Formula & Theory & Remark & E$_{ads}$(step foot) relative to the gas-phase atom (negative = exothermic) [eV] \\
\hline
a single Ir adatom at a B step (with a triangular microfacet), with Ta in every second site of its edge, of Ir(111) & r2SCAN+rVV10 & this method missed its lab check on metal adatoms; the added element's arrangement is assumed & -6.873 \\